Compound; Symmetry; Theory; Result
Hg3HfSe2Cl6; P21/c, No. 14; r2SCAN+SOC; "spin splitting of the valence band 0.00 meV; linear-in-k valence-band spin-splitting parameter 0.00 eV Å; spin-orbit-induced spin splitting in the conduction band 0.00 meV; spin-splitting strength α in the conduction band 0.00 eV Å"
SrSO4 (strontium sulphate); I41/a, No. 88; r2SCAN+SOC; "spin splitting of the valence band 0.00 meV; linear-in-k valence-band spin-splitting parameter 0.00 eV Å; spin-orbit-induced spin splitting in the conduction band 0.00 meV; spin-splitting strength α in the conduction band 0.00 eV Å"
C4H12I5N; C2/c; r2SCAN+SOC; "spin splitting of the valence band 0.00 meV; linear-in-k valence-band spin-splitting parameter 0.00 eV Å; spin-orbit-induced spin splitting in the conduction band 0.00 meV; spin-splitting strength α in the conduction band 0.00 eV Å"
FrIBr6; C2/m, No. 12; r2SCAN+SOC; "spin splitting of the valence band 0.00 meV; linear-in-k valence-band spin-splitting parameter 0.00 eV Å; spin-orbit-induced spin splitting in the conduction band 0.00 meV; spin-splitting strength α in the conduction band 0.00 eV Å"
C18H10F12I2N2; P-1, No. 2; r2SCAN+SOC; "spin splitting of the valence band 0.00 meV; linear-in-k valence-band spin-splitting parameter 0.00 eV Å; spin-orbit-induced spin splitting in the conduction band 0.00 meV; spin-splitting strength α in the conduction band 0.00 eV Å"
C5H8IN3; P21/c, No. 14; r2SCAN+SOC; "spin splitting of the valence band 0.00 meV; linear-in-k valence-band spin-splitting parameter 0.00 eV Å; spin-orbit-induced spin splitting in the conduction band 0.00 meV; spin-splitting strength α in the conduction band 0.00 eV Å"
In2SeS2; P-3m1; r2SCAN+SOC; "spin splitting of the valence band 0.00 meV; linear-in-k valence-band spin-splitting parameter 0.00 eV Å; spin-orbit-induced spin splitting in the conduction band 0.00 meV; spin-splitting strength α in the conduction band 0.00 eV Å"
NaCa2Cl5; Cmcm; r2SCAN+SOC; "spin splitting of the valence band 0.00 meV; linear-in-k valence-band spin-splitting parameter 0.00 eV Å; spin-orbit-induced spin splitting in the conduction band 0.00 meV; spin-splitting strength α in the conduction band 0.00 eV Å"
C10H14N8O2; P-1, No. 2; r2SCAN+SOC; "spin splitting of the valence band 0.00 meV; linear-in-k valence-band spin-splitting parameter 0.00 eV Å; spin-orbit-induced spin splitting in the conduction band 0.00 meV; spin-splitting strength α in the conduction band 0.00 eV Å"
Au2SeCl2; P-1, No. 2; r2SCAN+SOC; "spin splitting of the valence band 0.00 meV; linear-in-k valence-band spin-splitting parameter 0.00 eV Å; spin-orbit-induced spin splitting in the conduction band 0.00 meV; spin-splitting strength α in the conduction band 0.00 eV Å"
Sr3GeSe4; Pmn21, No. 31; r2SCAN+SOC; "spin splitting of the valence band 0.00 meV; linear-in-k valence-band spin-splitting parameter 0.08 eV Å; spin-orbit-induced spin splitting in the conduction band 0.00 meV; spin-splitting strength α in the conduction band 0.15 eV Å"
C16H24Cl4N2Pd; C2, No. 5; r2SCAN+SOC; "spin splitting of the valence band 0.00 meV; spin-orbit-induced spin splitting in the conduction band 2 meV"
AgGa2AsSe2; I-4m2, No. 119; r2SCAN+SOC; "spin splitting of the valence band 1 meV; linear-in-k valence-band spin-splitting parameter 0.12 eV Å; spin-orbit-induced spin splitting in the conduction band 1 meV; spin-splitting strength α in the conduction band 0.24 eV Å"
Sr3Ga10TiO20; C2/m; r2SCAN+SOC; "spin splitting of the valence band 0.00 meV; linear-in-k valence-band spin-splitting parameter 0.00 eV Å; spin-orbit-induced spin splitting in the conduction band 0.00 meV; spin-splitting strength α in the conduction band 0.00 eV Å"
SrAl2Br8; P2/c, No. 13; r2SCAN+SOC; "spin splitting of the valence band 0.00 meV; linear-in-k valence-band spin-splitting parameter 0.00 eV Å; spin-orbit-induced spin splitting in the conduction band 0.00 meV; spin-splitting strength α in the conduction band 0.00 eV Å"
KAl(CO3)2; R-3, No. 148; r2SCAN+SOC; "spin splitting of the valence band 0.00 meV; linear-in-k valence-band spin-splitting parameter 0.00 eV Å; spin-orbit-induced spin splitting in the conduction band 0.00 meV; spin-splitting strength α in the conduction band 0.00 eV Å"
KTlF2; P21/m, No. 11; r2SCAN+SOC; "spin splitting of the valence band 0.00 meV; linear-in-k valence-band spin-splitting parameter 0.00 eV Å; spin-orbit-induced spin splitting in the conduction band 0.00 meV; spin-splitting strength α in the conduction band 0.00 eV Å"
maricite-type AgMgVO4; -; r2SCAN+SOC; "spin splitting of the valence band 0.00 meV; linear-in-k valence-band spin-splitting parameter 0.00 eV Å; spin-orbit-induced spin splitting in the conduction band 0.00 meV; spin-splitting strength α in the conduction band 0.00 eV Å"
La2YAuTe5; Cmc21, No. 36; r2SCAN+SOC; "spin splitting of the valence band 32 meV; linear-in-k valence-band spin-splitting parameter 0.85 eV Å; spin-orbit-induced spin splitting in the conduction band 0.00 meV"
Ca2InS4; P-1, No. 2; r2SCAN+SOC; "spin splitting of the valence band 0.00 meV; linear-in-k valence-band spin-splitting parameter 0.00 eV Å; spin-orbit-induced spin splitting in the conduction band 0.00 meV; spin-splitting strength α in the conduction band 0.00 eV Å"
C4H5N3BrCl; P-1, No. 2; r2SCAN+SOC; "spin splitting of the valence band 0.00 meV; linear-in-k valence-band spin-splitting parameter 0.00 eV Å; spin-orbit-induced spin splitting in the conduction band 0.00 meV; spin-splitting strength α in the conduction band 0.00 eV Å"
LiSrInAs2; C2/m; r2SCAN+SOC; "spin splitting of the valence band 0.00 meV; linear-in-k valence-band spin-splitting parameter 0.00 eV Å; spin-orbit-induced spin splitting in the conduction band 0.00 meV; spin-splitting strength α in the conduction band 0.00 eV Å"
Ba3MgSi2; Ibam, No. 72; r2SCAN+SOC; "spin splitting of the valence band 0.00 meV; linear-in-k valence-band spin-splitting parameter 0.00 eV Å; spin-orbit-induced spin splitting in the conduction band 0.00 meV; spin-splitting strength α in the conduction band 0.00 eV Å"
Rb3AuI2; Immm, No. 71; r2SCAN+SOC; "spin splitting of the valence band 0.00 meV; linear-in-k valence-band spin-splitting parameter 0.00 eV Å; spin-orbit-induced spin splitting in the conduction band 0.00 meV; spin-splitting strength α in the conduction band 0.00 eV Å"
KIBrF; R3m; r2SCAN+SOC; "spin splitting of the valence band 0.00 meV; spin-orbit-induced spin splitting in the conduction band 12 meV; spin-splitting strength α in the conduction band 0.15 eV Å"
Ba2In2O5 (barium indium oxide); C2/c, No. 15; r2SCAN+SOC; "spin splitting of the valence band 0.00 meV; linear-in-k valence-band spin-splitting parameter 0.00 eV Å; spin-orbit-induced spin splitting in the conduction band 0.00 meV; spin-splitting strength α in the conduction band 0.00 eV Å"
C2H6OS; P21/c, No. 14; r2SCAN+SOC; "spin splitting of the valence band 0.00 meV; linear-in-k valence-band spin-splitting parameter 0.00 eV Å; spin-orbit-induced spin splitting in the conduction band 0.00 meV; spin-splitting strength α in the conduction band 0.00 eV Å"
Sr2BN2Br; R-3m; r2SCAN+SOC; "spin splitting of the valence band 0.00 meV; linear-in-k valence-band spin-splitting parameter 0.00 eV Å; spin-orbit-induced spin splitting in the conduction band 0.00 meV; spin-splitting strength α in the conduction band 0.00 eV Å"
Cs4HTeCl; I4mm, No. 107; r2SCAN+SOC; "spin splitting of the valence band 0.00 meV; spin-orbit-induced spin splitting in the conduction band 0.00 meV; spin-splitting strength α in the conduction band 0.05 eV Å"
C6H3CsN2O6; P-1, No. 2; r2SCAN+SOC; "spin splitting of the valence band 0.00 meV; linear-in-k valence-band spin-splitting parameter 0.00 eV Å; spin-orbit-induced spin splitting in the conduction band 0.00 meV; spin-splitting strength α in the conduction band 0.00 eV Å"
C7H7ClCuNO; P21/c, No. 14; r2SCAN+SOC; "spin splitting of the valence band 0.00 meV; linear-in-k valence-band spin-splitting parameter 0.00 eV Å; spin-orbit-induced spin splitting in the conduction band 0.00 meV; spin-splitting strength α in the conduction band 0.00 eV Å"
Cs4Ga5Al; C2; r2SCAN+SOC; "spin splitting of the valence band 3 meV; spin-orbit-induced spin splitting in the conduction band 0.00 meV"